Compound  Symmetry  System  Method  Remark  Workfunction [eV]
(100) FeB-type HfSi surface  Pnma  10.2 Å thin film  DFT (r2SCAN)  -  2.7
Bi2InSbS2Te4  -  point defect Mg_Bi (site 2 of 2) in a sheet, 1 out of 4  DFT (r2SCAN)  doubtful  5.8
NiCu2  Immm  (010) surface, 7.2 Å film  DFT-PBEsol  -  4.7
WS2  -  Cl substituting for S in a sheet, under -2% of biaxial strain in its plane, 1 in 24  revPBE  doubtful  3.8